Computed values

Task: estimate the harmonic transition-state theory on r2SCAN+rVV10//rev-vdW-DF2 result for the reaction MoCp(CO)2(NO)* → Mo(cyclo[CCHCHCHCH])(CO)2(NO)* + H* on Mo(321) precovered with 10.8 H per nm² (surface cell area 1.67 nm²) (remark: the same calculation in rev-vdW-DF2 missed its lab check on clean surfaces' barriers; may be too fast, as any rise to the separated fragments isn't counted).
Answer: log10 of the reactive sticking coefficient at 300 °C, neglecting site blocking by the layer 0.0

Q: What does harmonic transition-state theory on RPBE//rev-vdW-DF2 give for the reaction Ru(acac)2(CO)2* → Ru(acac)2(CO)* + CO* on Ru(0001) precovered with 7.5 O per nm² (1.59 nm² cell, acac: acetylacetonate) (remark: any barrier to entering the layer is left out; may be too fast, as any rise to the separated fragments isn't counted)?
A: The log10 of the reactive sticking coefficient at 300 °C, neglecting site blocking by the layer is -28.1.